Crystal	Symmetry	Method	DOS near EF (about ±0.4 eV) [states/eV per atom]
hexagonal NbPd₂Al	P6₃/mmc	MS-PBEl	0.573